DFT results

An O dopant on a C site (O_C) (site 2 of 3) in rhombohedral tantalum tungsten carbide Ta4WC5 [R-3m] (on 1 of 20 sublattice sites) was studied in DFT-PBE, where its unit cell dimension a equals 3.156 Å, its unit-cell edge length c equals 38.62 Å, its average of the 6 shortest interatomic distances from the doping site equals 2.356 Å and its ΔV/V (per-atom volumes) equals 0.233 %.

trigonal LiNiOS [P3m1] was studied in DFT-PBEsol, where its unit cell dimension a equals 3.005 Å, its unit-cell edge length c equals 5.665 Å, its calculated density equals 4.261 g/cc, its average nearest-neighbor distance equals 2.101 Å and its min. internuclear distance equals 2.074 Å.

Within DFT-PBE, Sb substituting for Sn (site 1 of 2) in Li3Ag3Sn2 [Pmm2] (1 in 8) is found to have a unit cell dimension a of 4.781 Å, a b lattice parameter of 6.148 Å, a unit-cell edge length c of 5.019 Å, an average of the 12 shortest interatomic distances from the doping site of 2.975 Å and a ΔV/V (per-atom volumes) of 0.300 %.

rhombohedral Cd3SSe2 [R3] was studied in DFT (r2SCAN), where its unit cell dimension a equals 7.418 Å and its unit-cell edge length c equals 20.95 Å.